Simulation summary

## SrSc2(SeO3)4 [P-1], substitutional La on the Sr site
r²SCAN with HSE06 band edges results
trap level Et − Ev (+1/-1): 3.32 eV
trap depth Ec − Et (+1/-1): 2.31 eV
trap level Et − Ev (-1/-3): 3.91 eV
trap depth Ec − Et (-1/-3): 1.72 eV

## ErPO4 [I4_1/amd], O vacancy
r²SCAN with HSE06 band edges results
remark: further charges may be stable
zero-phonon line for electron capture in charge state +2: 5.12 eV
Franck–Condon shift for electron capture at charge +2: 3.25 eV
mean phonon energy Eph for capture of an electron by the +2 charge state: 26 meV
HR factor S, lower limit (e⁻ capture, charge state +2): 124.3
classical barrier for nonradiative electron capture in the +2 charge state: 0.27 eV
luminescence peak if a centre of charge +2 captures an electron radiatively: 1.87 eV

## wurtzite-stannite Cu2HgGeS4 [Pmn2_1], substitutional Li on the Hg site
r²SCAN with HSE06 band edges results
trap level Et − Ev (0/-1): 0.05 eV
trap depth Ec − Et (0/-1): 1.13 eV

## Heusler Ni2ZrIn [Fm-3m], (111) surface, ending in half a plane of In over Ni
r²SCAN results
vacuum work function: 4.56 eV

## HfZrO4 [Pc], complex of substitutional Al on the Hf site and substitutional Sr on the Hf site, an ordered alloy
r²SCAN results
remark: the host may rearrange around Al_Hf–Sr_Hf(-1)
trap level Et − Ev (-1/-3): 1.03 eV

## Ti6O [P-31c], (0001)-oriented surface, half a plane of O termination above 3 Ti
r²SCAN results
direction-averaged surface stress (tensile positive): 0.7 N/m

## WSeS [P-6m2], (0001)-oriented surface, S termination above W, from the bulk band edges
HSE06 results
electron affinity χ: 4.18 eV

## monoclinic ZrO2 [P2_1/c], complex of substitutional La on the Zr site and substitutional N on the O site
PBE0 results
remark: the host may rearrange around La_Zr–N_O(+6); La_Zr–N_O(+6) may not be converged; the host may rearrange around La_Zr(+1)
Eb (energy released on pairing) for La(Zr)^• + N(O)^••••• → (La(Zr)–N(O))^••••••: 1.31 eV

## Pd3PtS4 [P4_2/m], (1 2 1)-oriented surface, S termination above S and Pt, from the bulk band edges
HSE06 results
E_vac − E_VBM: 6.16 eV

## InGa2As3 [Cc], substitutional O on the As site, site 4a at 0.36 0.41 0.11
HSE06 results
trap level Et − Ev (+1/-1): 0.77 eV
trap depth Ec − Et (+1/-1): 0.24 eV

## ScMgGa2 [P4/mmm], (0 0 1)-oriented surface, half a plane of ScMg termination above 2 Ga
r²SCAN results
vacuum work function: 2.84 eV

## beta-Cs2I4O11, O self-interstitial
r²SCAN with HSE06 band edges results
trap level Et − Ev (+2/+1): 1.39 eV
trap depth Ec − Et (+2/+1): 2.94 eV

## Hf3Cu4Si2 [P-62m], dilute As solute
r²SCAN results
remark: it replaces Si
solution energy at the solubility limit: 0.18 eV
volume change: 1.8 Å³ per solute atom

## SbAs3Se6 [P2_1/m], Se self-interstitial
r²SCAN+rVV10 with HSE06 band edges results
trap level Et − Ev (+2/0): 0.52 eV
trap depth Ec − Et (+2/0): 0.43 eV
trap level Et − Ev (0/-2): 0.73 eV
trap depth Ec − Et (0/-2): 0.22 eV

## Bi4Ta2O11 [P-1], (101) surface, ending in 2 O (out of BiO2) over Bi (out of BiO2) and Bi, from the bulk band edges
r²SCAN results
E_vac − E_VBM: 5.76 eV

## BiAl(BO3)2 [C2], (1 0 -1)-oriented surface, O termination above O
r²SCAN results
surface energy σ: 0.95 J/m^2

## KNa2P3O9 [P-1], K vacancy, in the growth that favours it most
r²SCAN with HSE06 band edges results
remark: further charges may be stable
formation energy (EF = Eg/2): -0.58 eV

## CuAl2-type Mo2B, (0 0 1)-oriented surface, 2 Mo termination above B
r²SCAN results
vacuum work function: 4.92 eV

## Ba2MgAl2As4 [C2/m], (100) surface, ending in As over Al, from the bulk band edges
r²SCAN+rVV10 results
E_vac − E_VBM: 4.26 eV

## BaSrO2 [R-3m], substitutional F on the O site, in the growth that favours it most
r²SCAN with HSE06 band edges results
charge-state +1 formation energy (EF at the VB maximum): -3.29 eV
charge-state 0 formation energy (EF at the VB maximum): 0.70 eV

## rock-salt CaSe [Fm-3m], F on Se's site, in the growth that favours it most
r²SCAN+rVV10 with HSE06 band edges results
formation energy (EF = Eg/2): 0.10 eV

## BaAg2SnTeSe3 [P1], (0 1 -1)-oriented surface, half a plane of Ba termination above Se
r²SCAN+rVV10 results
averaged surface energy E_surf: 0.51 J/m^2
mean tensile surface stress averaged over in-plane directions: 0.1 N/m

## InP, diffusion of the Sn(In)-V(In) complex, 2- charge state
r²SCAN results
3D migration barrier: 1.96 eV
highest solute-jump saddle-point energy Esp: 1.96 eV

## stannite-type Cu2ZnGeS4, Cu vacancy
r²SCAN with HSE06 band edges results
trap level Et − Ev (0/-1): 0.09 eV
trap depth Ec − Et (0/-1): 1.55 eV

## SiSe2 [I-42d], substitutional As on the Se site
r²SCAN+rVV10 with HSE06 band edges results
zero-phonon line for electron capture in charge state 0: 1.74 eV
Franck–Condon shift for electron capture at charge 0: 0.33 eV
mean phonon energy Eph for capture of an electron by the 0 charge state: 42 meV
HR factor S, lower limit (e⁻ capture, charge state 0): 7.9
classical barrier for nonradiative electron capture in the 0 charge state: 1.48 eV
luminescence peak if a centre of charge 0 captures an electron radiatively: 1.41 eV

## Ba3GeO5 [P4/ncc]
r²SCAN results
atomic volume: 17.5 Å3/atom

## GaN, complex of substitutional Zn on the Ga site and interstitial F
HSE06 results
remark: Zn_Ga–F_i can rearrange into a lower defect; F_i can rearrange into a lower defect
Eb (energy released on pairing) for Zn(Ga)′ + F(i)^• → (Zn(Ga)–F(i))^×: 0.93 eV
Eb (energy released on pairing) for Zn(Ga)′ + F(i)^× → (Zn(Ga)–F(i))′: 0.40 eV
Eb (energy released on pairing) for Zn(Ga)′ + F(i)′ → (Zn(Ga)–F(i))′′: -0.37 eV

## Y4.5Sc1.5WO12 [R-3], statistically disordered mixed crystal
r²SCAN results
E_f: -3.60 eV atom⁻¹

## MgO, interstitial Ar diffusion, neutral charge state
r²SCAN results
3D migration barrier: 0.48 eV

## BaGe2 [Pnma], substitutional Sb on the Ge site, site 4c at 0.42 0.25 0.59
r²SCAN with HSE06 band edges results
number of unpaired electrons (q = +1): 0.00
number of unpaired electrons (q = 0): 1

## CuPt-ordered Ga2AsP, substitutional Cr on the Ga site, site 3a at 0 0 0
r²SCAN with HSE06 band edges results
ZPL position for hole capture by a center of charge -1: 0.99 eV
relaxation energy E_rel (hole capture, initial charge -1): 0.13 eV
mean phonon energy ħω for hole capture at q = -1: 24 meV
lower-bound estimate of the Huang–Rhys parameter S for hole trapping in charge state -1: 5.3
classical barrier ΔEb for non-radiative hole capture in the -1 charge state: 1.44 eV
emission peak energy for radiative hole capture in charge state -1: 0.86 eV

## VWO4 [Cmmm]
r²SCAN results
density of states at the Fermi energy including spin-orbit interaction: 0.26 per eV per atom
cohesive energy including spin-orbit coupling: 6.33 eV atom⁻¹